Simulation summary

formula, case, functional, remark, ²H QCC (C_Q) [MHz], ηQ
amorphous InGaZnO4 quenched at 270 K/ps, "H atom (neighbours Zn at 1.67 Å (which has 4 O), Ga at 1.79 Å (4 O); nearest O at 2.38 and 2.45 Å) at an O vacancy holding two H (charge 0; as two H on metals; the missing O was bonded to 2 In and 2 Zn; nearest metals Zn at 1.8 Å, Zn at 2.0 Å, In at 2.2 Å, Ga at 3.4 Å and Ga at 3.5 Å)", LAK on r2SCAN geometries, "such values missed their lab check, which had only other elements; a learned potential made the glass; includes a lasting rearrangement of the glass", 0.072, 0.09
"amorphous mixed oxide of indium, gallium and zinc in the atomic proportions 1:3:6", "H atom (neighbours Ga at 1.65 Å (which has 3 O), Zn at 1.94 Å (3 O); nearest O at 2.65 and 2.81 Å) at an O vacancy holding one H (charge +1; as H on metal; the missing O was bonded to 2 Ga and 2 Zn; nearest metals Ga at 1.9 Å, Zn at 2.1 Å, Zn at 2.5 Å, Ga at 3.0 Å and Zn at 3.1 Å)", r²SCAN, "such values missed their lab check, which had only other elements; a learned potential made the glass", 0.047, 0.56